Crystal; Case; Theory; Remark; ¹⁷O isotropic hyperfine coupling constant [MHz]; ¹⁷O hyperfine tensor eigenvalue closest to zero [MHz]; ¹⁷O hyperfine principal value (intermediate in magnitude) [MHz]; Largest-magnitude principal component of the oxygen-17 hyperfine interaction [MHz]
amorphous InGaZnO4 generated with a cooling rate of 270 K/ps; "O atom (neighbours Ga at 1.90 Å (which has 5 O), Ga at 2.00 Å (5 O), In at 2.16 Å (4 O); 3.54 Å from the defect) at an O vacancy holding one H (charge 0; as H on metal; the missing O was bonded to 2 In and 1 Ga; nearest metals In at 2.0 Å, Zn at 2.2 Å, Zn at 2.6 Å, Zn at 2.7 Å and Ga at 2.9 Å)"; r²SCAN; "not checked against measurements; a learned potential made the glass; it may ionize in a larger cell"; -65.3; -54.4; -54.8; -86.6